Simulation summary

## monoclinic HfO2 [P21/c], N on O's site, charge 0, spin 1/2, on the O site with 3 Hf at a mean 2.08 Å, about C1 symmetry, nucleus: O with 3 Hf at 2.03 to 2.15 Å, 2.78 Å from the atom with the most spin
r2SCAN on HSE06 geometries results
remark: this charge is never the stable one; in a test radical the isotropic part was over 25% off the all-electron value
¹⁷O isotropic hyperfine coupling constant: -13.6 MHz
¹⁷O anisotropic HFCC A_aniso (A∥ = A_iso + 2A_aniso): -6.24 MHz

## gas-phase reaction ReF6 + NH3 → ReF5(NH2) + HF
CCSD(T)//PBE0-D3(BJ) results
remark: not checked against measurements; spin-orbit coupling is treated only roughly; the barrier from the reactants' complex may be much higher
enthalpy of activation at 298 K (one step, relative to separated reactants): 67.2 kJ mol⁻¹

## amorphous Ga-Zn mixed oxide with a molar Ga-to-Zn ratio of 1:5, Zn atom (bonded to 5 O; 2.52 Å from the defect) at interstitial H (charge +1; as a hydroxyl; nearest metals Zn at 2.3 Å, Zn at 2.4 Å, Zn at 2.5 Å, Zn at 2.7 Å and Zn at 2.7 Å)
DFT-r2SCAN results
remark: not checked against measurements; a learned potential made the glass; includes a lasting rearrangement of the glass; without the cell's charged background, about 0.2 eV higher per unit of positive charge; with the core hole its sign may differ
initial-state contribution to the Zn 1s binding energy shift from the average over Zn atoms in the defect-free film: -0.45 eV
initial-state zinc 1s core-electron binding energy minus that of the same atom without the defect: -0.06 eV

## gas-phase dissociative ionization e⁻ + Rh(MeCp)(C4H6) → Rh(C4H6)⁺ + MeCp + 2 e⁻, ligand: butadiene
B2GP-PLYP-D3(BJ)//ωB97X-D3(BJ) results
remark: not checked against measurements
thermodynamic energy threshold E_thr at 0 K: 10.83 eV

## bare TiN(100), ordered monolayer of the carboxylic acid C13H26O2 (R-COOH → RCOO* + ½ H2, R = dodecyl), 3.74 molecules per nm², 1 per cell
BEEF-vdW on rev-vdW-DF2 geometries results
remark: not checked against measurements
SAM formation energy per molecule vs the unfunctionalized surface and gas-phase precursor (negative if exothermic): -2.92 eV
work function of the surface without the monolayer: 3.15 eV

## gaseous SiBr4⁺, doublet, cation of: silicon tetrabromide
ωB97X-D3(BJ) results
zero-point energy: 0.144 eV
minimum harmonic frequency ω_min: 74 cm^-1
highest vibrational frequency in the harmonic approximation: 595 cm^-1

## InGaZnO4 in the amorphous phase, O atom (bonded to 2 In and 1 Ga; 2.58 Å from the defect) at an O vacancy holding one H (charge +1; as H on metal; the missing O was bonded to 3 In and 1 Zn; nearest metals Zn at 1.9 Å, In at 2.0 Å, In at 2.4 Å, In at 2.4 Å and Ga at 3.5 Å)
LAK on r2SCAN geometries results
remark: such values missed their lab check; a learned potential made the glass
C_Q(¹⁷O): 5.95 MHz

## AlN(000-1) surface with hydrogen adatoms, reaction H(g) + H* → H2(g) (abstraction by a radical) at a surface N atom, three-quarters of the surface atoms H-terminated, A = 1.00 nm² per cell
transition-state theory on r2SCAN+rVV10 results
remark: this method missed its lab check on barriers
log10 of the gas-surface reaction rate in s⁻¹ per free site at a reactant gas pressure of 1 Torr and 1100 °C: 5.0
log10 of the gas-surface reaction rate in s⁻¹ per free site at a reactant gas pressure of 1 Torr and 1350 °C: 5.1
log10 of the gas-surface reaction rate in s⁻¹ per free site at a reactant gas pressure of 1 Torr and 1600 °C: 5.2

## aqueous conversion of [MoO2(C3H3O4)2(H2O)] (distorted octahedral, singlet, ligand bound by 3 carboxyl O, protonated at carboxyl O ×2) to [MoO2(C3H3O4)2] (octahedral, singlet, ligand bound by 4 carboxyl O, protonated at carboxyl O ×2), balanced by liquid water; ligand, in any protonation state: malonate
PBE0-D3(BJ)/SMD//B3LYP-D4 with no outer waters results
remark: not checked against measurements
standard ΔG at 25 °C: -7.1 kJ mol⁻¹

## AbC BcA-stacked parallel HfSe2 bilayer, stacking notation starts at the bottom, capitals mark anions
r2SCAN+rVV10 results
spacing of the atomic planes bounding the van der Waals gap: 3.268 Å
rigid-layer shear mode frequency: 9.2 cm^-1
layer-breathing mode (LBM) frequency for rigid layers: 25.7 cm^-1

## the gas-phase dissociative ionization e⁻ + GeO(OH) → Ge(OH)⁺ + O + 2 e⁻
r2SCAN-D4//ωB97X-D3(BJ) results
remark: not checked against measurements
thermodynamic energy threshold E_thr at 0 K: 11.31 eV

## gas-phase reaction SiMe3(OEt) + HF → SiMe2F(OEt) + CH4
PBE0-D3(BJ) results
imaginary frequency of the transition state (absolute value): 828 cm^-1
F-H distance of the breaking bond at the TS: 1.231 Å
Si-C distance of the breaking bond at the TS: 2.159 Å
internuclear distance of the partially formed C-H bond in the activated complex: 1.294 Å
internuclear distance of the partially formed Si-F bond in the activated complex: 2.046 Å

## H2F3⁻-mediated Si–N bond breaking in the Si(NH2)3-NH2 cluster model of silicon nitride in water, extra explicit waters: 3, etchant: 1 M, mechanism: associative
ωB97M-V/C-PCM//B3LYP-D4 results
remark: this method missed its lab check; the change with temperature is unreliable; ωB97M-V's Si-N barriers are far below those from measured etch rates
log10 of the Eyring rate constant per bond (s⁻¹) at 80 °C and 1 M etchant: 6.7

## Nb(110) with a terrace Cl density of 0.8 per nm², etch step *NbOCl + *Cl → NbOCl2(g) (the Nb is an adatom, and takes Cl from the terrace), periodic surface cell, 1.23 nm² in area
r2SCAN+rVV10 results
remark: not checked against measurements; the open-shell product is less sure
overall reaction energy to the desorbed products: 5.98 eV
product desorption energy: 5.67 eV

## gas-phase ion-pair formation e⁻ + SiMe3(nBu) → SiMe3⁻ + nBu⁺ (rearranged) + e⁻
PBE0-D3(BJ)//ωB97X-D3(BJ) results
remark: not checked against measurements
thermodynamic energy threshold E_thr at 0 K: 9.95 eV

## SiCl overlayer on ZrSi2(021) (Si termination, c < a < b), slab area 0.92 × 10⁻¹⁴ cm² per cell
r2SCAN+rVV10//rev-vdW-DF2 results
remark: not checked against measurements; lies above a mixture of thinner and denser layers in rev-vdW-DF2
integral formation energy per adsorbate at 4.4 nm⁻² coverage, vs. SiH4(g), HCl(g) and H2(g): -1.31 eV